{"formula": "VAgF6", "sg": "C2/m, No. 12", "case": "(100) facet, 7.8 Å film", "xc": "HSE06", "remark": "doubtful: it includes the strain energy of another functional's geometry", "surface energy σ [J m⁻²]": 0.0}